Simulation summary

According to r2SCAN+rVV10, SmAlO3 with the ilmenite structure (space group R-3, zero stress) (remark: not checked against measurements; the ilmenite-type cell's phonons weren't tested) has a shortest lattice constant of 5.245 Å, a middle lattice constant of 5.245 Å, a longest lattice constant of 14.706 Å, a volume per formula unit of 58.39 Å³ and a largest displacement from an ideal site of 0.15 Å. According to r2SCAN+rVV10, Ti-site co-substituted α-PbO2-type TiO2 (4 Al + 4 Ta, 8-f.u. cell) (space group P2/c, lowest-energy configuration sampled, fully relaxed at zero pressure) (remark: not checked against measurements; the α-PbO2-type cell's phonons weren't tested) has a shortest lattice constant of 4.515 Å, a middle lattice constant of 4.874 Å, a longest lattice constant of 5.439 Å, a volume per formula unit of 29.91 Å³ and a largest displacement from an ideal site of 0.09 Å.